Formula	Space group	Case	Functional	Remark	Configurational energy relative to the ordered Pm structure containing 35% unlike pairs [meV per atom]
monoclinic W4S5Se3	Pm	Pm-type order, 55% pairs of dissimilar atoms	HSE06	doubtful: it includes the strain energy of another functional's geometry	-7.680